First-principles data

Formula	Space group	Case	Functional	Remark	Result
Li5PTe	P4/mmm	-	HSE06 hybrid DFT	-	theoretical smallest valence-to-conduction band gap at the same k-point 2.393 eV
SnZnCa2BaSiO8	P3	-	r2SCAN meta-GGA	-	theoretical smallest valence-to-conduction band gap at the same k-point 3.581 eV
BPH5Br	Cmc21	-	rev-vdW-DF2	-	theoretical smallest valence-to-conduction band gap at the same k-point 4.746 eV
MgZn5S4Se2	P3m1	at 1 GPa	HSE06 hybrid DFT	-	theoretical smallest valence-to-conduction band gap at the same k-point 2.767 eV; hole conductivity effective mass (directional harmonic mean) 0.461 m_0
CaIn2SnO6	R-3	-	DFT-LDA	-	theoretical smallest valence-to-conduction band gap at the same k-point 2.250 eV
HfZr3S3Se5	Cm	-	r²SCAN+D3(BJ)	-	theoretical smallest valence-to-conduction band gap at the same k-point 0.819 eV
C46H26Br6N8O12	P-1	1.5 GPa	rVV10	-	theoretical smallest valence-to-conduction band gap at the same k-point 1.263 eV
CdMg4Te5	P3m1	-	HSE06 hybrid DFT	-	theoretical smallest valence-to-conduction band gap at the same k-point 2.457 eV
SnLi8SiO8	Amm2	-	DFT (PBEsol)	-	theoretical smallest valence-to-conduction band gap at the same k-point 3.334 eV
FeC6Ge2N6	P-3	-	rev-vdW-DF2	doubtful: the cell's symmetry or starting geometry may have kept it from a lower structure	theoretical smallest valence-to-conduction band gap at the same k-point 3.750 eV
GaBN2	R3m	-	DFT-LDA	-	theoretical smallest valence-to-conduction band gap at the same k-point 3.401 eV
ZnAl2O4	I41/amd	on the lattice of ZnV2O4	HSE06 hybrid DFT	-	theoretical smallest valence-to-conduction band gap at the same k-point 5.266 eV; median optical excitation energy 12.91 eV